At the PBEsol level, a neutral Sb-site vacancy (VSb) in Ga₄As₃Sb (I-42m, #121) (40-atom simulation cell, with respect to the elemental phases) shows a formation energy E_f of 2.99 eV.
At the rVV10 level, a freestanding sheet of ZrMo₂Se₄Te₂ (Cm, #8) (N = 2 layers) shows an average DOS within approximately ±0.2 eV of the Fermi level of 0.515 states/eV per atom.
At the LDA level, an In-on-Ga substitution (InGa) (site 2 of 3) in strontium silver gallium germanide (Sr₂AgGa₄Ge₃) (C222, #21) (substitution level 1/12) (remark: doubtful: it includes the strain energy of another functional's geometry) shows a ΔE_sub of 0.38 eV.
According to r²SCAN+SOC, a neutral Ti antisite on the Pt site (TiPt) (site 1 of 4) in intermetallic TiPt₉Pd₂ (P4/mmm, #123) (24 atoms per supercell) has an average DOS within approximately ±0.4 eV of the Fermi level of 1.021 states/eV per atom.
At the HISS level, a Ni-on-Ru substitution (NiRu) in intermetallic Mg₃Ru₂Ga₃ (P-62m, #189) (substitution level 1/6) shows an average DOS within approximately ±0.4 eV of the Fermi level of 0.335 states/eV per atom.
According to PBEsol, intermetallic Y₆RhZn (C2/m, #12) has an average DOS within approximately ±0.4 eV of the Fermi level of 1.223 states/eV per atom.
At the BEEF-vdW level, barium iridium phosphide (BaIrP) (P2₁3, #198) shows an average DOS within approximately ±0.4 eV of the Fermi level of 0.313 states/eV per atom.
At the rVV10 level, a freestanding sheet of ZrSHBr (R3m, #160) (N = 4 layers) (remark: doubtful) shows a work function Φ of 6.84 eV.
At the HSE12 level, a (11-20)-oriented surface of strontium zinc bismuth hydride (SrZnBiH) (P3m1, #156) (13.5 Å slab) shows an E_vac − E_CBM of 2.67 eV.
At the SOGGA level, Fe substituting for Sn in Ag2ZnSnS4 (I-42m) (1 in 4) shows a calculated HOMO-LUMO energy gap ΔEHL of 0.000 eV.
At the r2SCAN level, Sc4CBiPb (Cmcm) shows a calculated density of 6.636 g/cm^3, an average nearest-neighbor distance of 2.483 angstrom, a lattice constant a of 6.359 angstrom, a lattice parameter b of 15.05 angstrom, a lattice constant c of 6.361 angstrom and an avg. distance from Pb to its 9 NNs of 3.149 angstrom.
According to M08-HX, tin tungsten molybdenum sulfide (Sn₂WMoS₈) (P-6m2, #187) has a calculated largest gap near EF of 2.490 eV and a calculated HOMO-LUMO energy gap ΔEHL of 2.490 eV.